Formula	System	Theory	Remark	Result
interstitial H near the interface of SiO2 on Si0.75Ge0.25(001) strained to Si	0.9 Å into the amorphous SiO2 from interface 2, bonded to 1 O at charge +1, bonded to 1 Si at charge -1	HISS	one site in one model; its rebonding leaves an atom further out short of a bond; the same calculation in HSE06 missed its lab check	(+1/0) charge transition level above the VBM of Si0.75Ge0.25 0.75 eV
Pt on Si's site near the interface of pseudomorphic Si0.75Ge0.25 on Si(001)	1.9 Å on the Si side of interface 1, site bonded to 4 Si atoms	TASK	one site in one model; one charge is only metastable	(+2/+1) charge transition level above the VBM of Si0.75Ge0.25 -0.24 eV; (+1/0) charge transition level above the VBM of Si0.75Ge0.25 -0.06 eV; (-1/-2) charge transition level above the VBM of Si0.75Ge0.25 0.88 eV